First-principles data

compound & system & method & remark & photon energy at which the O K-edge absorption cross section first reaches 0.25 Mb [eV] & center of mass of the O K-edge XAS spectrum between 528 and 548 eV [eV] & 1st peak energy in O K-XANES (of 3 peaks) [eV] & O K-edge NEXAFS peak energy (2nd peak out of 3) [eV] & hν at O K-edge XAS peak 3 of 3 [eV] \\
\hline
amorphous InGaZnO4 of low density (4.75 g/cm³) & O atom (neighbours Ga at 1.87 Å (which has 4 O), In at 2.09 Å (5 O), In at 2.21 Å (5 O), In at 2.54 Å (4 O); 2.4 Å from the defect) at an O vacancy (charge 0; the missing O was bonded to 2 In and 1 Ga; nearest metals Ga at 1.9 Å, In at 1.9 Å, In at 2.4 Å, Zn at 3.3 Å and Zn at 3.4 Å), 1 eV broadening, energy scale calibrated to ZnO's measured peak & r2SCAN with half a core hole & such values missed their lab check; a learned potential made the glass; the structure isn't a minimum in HSE06 & 531.63 & 538.63 & 535.7 & 538.0 & 540.9 \\